DFT results

Task: estimate the r2SCAN meta-GGA result for cubic La₂ZnIn (space group #225).
Answer: elastic shear modulus 20.2 GPa, Young modulus 53.2 GPa, Poisson coefficient 0.32, density 6.50 g/cm^3, hydrostatic bulk modulus 48.5 GPa and universal anisotropy index A^U 1.7